Computed values

Within r2SCAN+rVV10, BiTlSe2 (R-3m, rhombohedral) (at 300 K) is found to have a median free path of the heat carriers of 10 nm, a κ-weighted median phonon speed of 1.4 km s⁻¹ and a κ-weighted median phonon relaxation time of 7.3 ps.
Within HSE06 + spin-orbit coupling, p-type carriers in Nb3YS6 (P63/mcm, hexagonal) is found to have a maximum power factor per unit relaxation time (PF/τ) for Seebeck magnitudes ≥ 100 μV/K at 300 K of 3.4 ×10¹⁰ W/(m K² s) and a maximum power factor per unit relaxation time (PF/τ) for Seebeck magnitudes ≥ 100 μV/K at 600 K of 15 ×10¹⁰ W/(m K² s).
SnSrOTe (Pnma, orthorhombic) (at 300 K) was studied in r2SCAN+rVV10, where its 50% quantile of the κL-weighted phonon frequency distribution equals 30 1/cm and its 90% quantile of the κL-weighted phonon frequency distribution equals 120 1/cm.
Within r2SCAN meta-GGA, YCuSeS (P3m1) is found to have a theoretical bandgap of 1.5 eV.